{"compound": "TiGe₂O₆", "space_group": "C222", "method": "r2SCAN+rVV10", "volume per atom [Å^3/atom]": 17}